DFT results

r2SCAN+rVV10 gives Mo-doped nonpolar orthorhombic ZrO₂ (Pbcn) with 12.5% Mo and 6.25% compensating vacancies, both as fractions of the cation sites (0 GPa, Zr₂₆Mo₄O₆₄ quasirandom supercell, single configuration) (remark: not checked against measurements) an energy relative to the polar Pca21 phase of 19.4 meV per formula unit. HSE06 on r2SCAN+rVV10 geometries gives non-polar orthorhombic (Pbcn) HfO₂ with Sn on 3.12% of the cation sites and uncompensated vacancies on 3.12% of the O sites (0 GPa, Hf₃₁SnO₆₂ quasirandom supercell, single configuration) (remark: not checked against measurements) an energy relative to the polar Pca21 phase of -0.8 meV per formula unit. r²SCAN predicts that antipolar orthorhombic Hf₀.₅Zr₀.₅O₂ (Pbca) with 6.25 cat.% Al, 3.12 cat.% Si and charge-compensating oxygen vacancies (1.56% of O sites) (0 GPa, Zr₁₅Hf₁₄Al₂SiO₆₃ quasirandom supercell, single configuration) (remark: not checked against measurements; the polar phase is strongly distorted) has an energy relative to the polar Pca21 phase of 13.6 meV per formula unit. PBEsol gives tetragonal (P42/nmc) ZrO₂ doped with Sn on 6.25% of the cation sites, plus uncompensated vacancies on 1.56% of the O sites (0 GPa, Zr₃₀Sn₂O₆₃ quasirandom supercell, single configuration) (remark: the same calculation in r2SCAN+rVV10 missed its lab check) an energy relative to the polar Pca21 phase of 14.7 meV per formula unit.